Crystal & Case & Method & Remark & ¹⁷O NMR quadrupolar coupling parameter C_Q [MHz] & Electric field gradient asymmetry parameter \\
\hline
low-density amorphous structure of InGaZnO4 at 5.24 grams per cubic centimetre & O atom (neighbours Ga at 1.89 Å (which has 4 O), In at 2.12 Å (3 O), In at 2.15 Å (5 O); 3.39 Å from the defect) at an O vacancy (charge 0; the missing O was bonded to 2 In and 2 Zn; nearest metals In at 1.5 Å, Zn at 2.3 Å, In at 2.3 Å, Zn at 3.3 Å and Ga at 3.4 Å) & LAK on r²SCAN geometries & such values missed their lab check; a learned potential made the glass & 2.45 & 0.34 \\